Computed values

Ca1 Ir4 Si4 Zr1 (No. 123) by r²SCAN+SOC -> density of states N(E) averaged over approximately EF ± 0.4 eV 0.288 states/eV per atom
Co1 Ge2 Ir1 Sr1 (No. 22) by r²SCAN -> density of states N(E) averaged over approximately EF ± 0.4 eV 0.364 states/eV per atom